DFT-r2SCAN gives the Ir Σ5 (310)[001] symmetric tilt grain boundary (fcc) (pulled perpendicular to the grain boundary at 0 K, cross-sectional lattice fixed, 44 sites, minimum width 3.9 Å, boundaries spaced 14 Å, plane waves to 450 eV, strain counted from the clean bicrystal) (remark: not fully relaxed) a largest inscribed sphere radius at 18% strain, with atoms treated as points of 3.2 Å and a maximum transverse slip between neighbouring atoms at 18% strain of 3.4 Å.